In4TeSeS2 [Pm, no. 6] | r²SCAN+D4 | computed min. direct gap 0.864 eV
MoWO5 [Pm] | DFT (PBEsol) | a 3.734 angstrom | lattice constant b 3.785 angstrom | unit cell dimension c 6.739 angstrom | theoretical density 6.526 g/cm^3 | nearest-neighbor distance averaged over all atoms 1.897 angstrom | average distance from Mo to its 6 nearest neighbors 1.965 angstrom
ZnHg8S3Te6 [P31m, no. 157] | PET-OMat-S (machine-learned potential) | K_0 38 GPa
Bi-I, (11-20) slab, d_slab = 9.0 Å | DFT (PBEsol) | nearest-neighbor distance averaged over all atoms 3.038 angstrom | height difference between the highest and lowest nuclei in the film 6.555 angstrom | minimum interatomic distance 3.036 angstrom
MgNb2O5 [Cmcm] | DFT (PBEsol) | formation energy from the elements -2.61 eV per atom
vacancy-ordered double perovskite Rb2SnBr6 [Fm-3m], neutral Br interstitial, 36-atom cell, from the pure elements | DFT (r2SCAN) (remark: doubtful: it includes the strain energy of another functional's geometry) | E_f 1.91 eV
TlAg2I3 [Cmcm, no. 63], Se_I (2-fold site), sublattice concentration 1/12 | DFT (PBEsol) | a 10.34 angstrom | lattice constant b 14.13 angstrom | unit cell dimension c 5.629 angstrom | ⟨d⟩ from the doped site to its 2 NNs 2.527 angstrom | change in average atomic volume -1.563 %
rhombohedral Bi2Se3 [R-3m, no. 166], isolated sheet, N = 3 layers | PBE+D3(BJ) | ionization potential 5.47 eV
Mo2S3Se [Pm], sheet, 2 layers | r²SCAN+D3(BJ) | nearest-neighbor distance averaged over all atoms 2.420 angstrom | z_max − z_min of the atomic positions 9.533 angstrom | mean interlayer distance 6.271 angstrom
Li5Al4 [P-3m1], Zn substituting for Al (next to 4 Al and 10 Li), 1 in 16 | DFT (PBEsol) | ΔE_sub -0.10 eV
Hf2ZrTi2S10 [C2, no. 5] | rev-vdW-DF2 (remark: doubtful: the gap is so narrow that the bands may be inverted) | direction-averaged hole mass m_h (harmonic mean) 0.513 m₀
ZnSiN2 [P3m1, no. 156], neutral v_N (next to 1 Si), 36 atoms per supercell | DFT (PBE) | total spin magnetic moment of the cell 1 μ_B | largest single-site spin moment (m_max) 0.091 μ_B
TaW2 [Fmmm, no. 69], (010) slab, d_slab = 4.6 Å | DFT (PBE) | computed bandgap 0.00 eV
SiO2 [C2] | DFT (PBE) | computed largest energy gap near the Fermi level 5.867 eV | computed energy gap between occupied and unoccupied states 5.867 eV; vs observed: SiO2 (amorphous, fused silica): band gap = 8.9 eV
Zr4C3N [Pm-3m, no. 221], neutral v_C, 32-atom supercell, referenced to the pure elements | PET-OMAD-S (machine-learned potential) | E_f 1.46 eV
Na2SnO3 [C2/c, no. 15] | r²SCAN+D3(BJ) (remark: doubtful: it includes the strain energy of another functional's geometry) | formation energy from the elements -1.99 eV per atom; vs observed: Na2SnO3 (phase not stated): formation enthalpy = -276 kcal/mol (298 K)